With ωB97X-D3(BJ), we obtain for gaseous POBr3⁺ (doublet, cation of: tribromooxophosphorus) a minimum stockholder (Hirshfeld) spin population at an individual Br atom of 0.01 and a maximum Hirshfeld atomic spin population for Br of 0.29. With ωB97X-D3(BJ), we obtain for gaseous RuOBr4⁺ (doublet, rearranged, cation of: tetrabromooxoruthenium) a minimum stockholder (Hirshfeld) spin population at an individual Br atom of 0.00 and a maximum Hirshfeld atomic spin population for Br of 0.18. Calculations on gaseous [(ZnBr2)2]⁻ (doublet, rearranged, anion of: zinc dibromide dimer) with ωB97X-D3(BJ) yield a minimum stockholder (Hirshfeld) spin population at an individual Br atom of 0.00 and a maximum Hirshfeld atomic spin population for Br of 0.07. With ωB97X-D3(BJ), we obtain for gaseous COBr2⁺ (doublet, in loosely held pieces, cation of: carbonyl bromide) a minimum stockholder (Hirshfeld) spin population at an individual Br atom of 0.00 and a maximum Hirshfeld atomic spin population for Br of 1. With ωB97X-D3(BJ), we obtain for gaseous WClBr4⁻ (triplet, anion of: tetrabromochlorotungsten) a minimum stockholder (Hirshfeld) spin population at an individual Br atom of 0.05 and a maximum Hirshfeld atomic spin population for Br of 0.12. With ωB97X-D3(BJ), we obtain for gaseous GeClBr3⁺ (doublet, cation of: tribromochlorogermane) a minimum stockholder (Hirshfeld) spin population at an individual Br atom of -0.01 and a maximum Hirshfeld atomic spin population for Br of 0.50.